Simulation summary

1. trigonal Sr5Ta2Sb2O15 (P3m1, #156): r²SCAN0 (remark: doubtful: it includes the strain energy of another functional's geometry) alloy formation enthalpy from the P-3m1 parent compounds Sr5Ta4O15 and Sr5Sb4O15 -13.91 meV per atom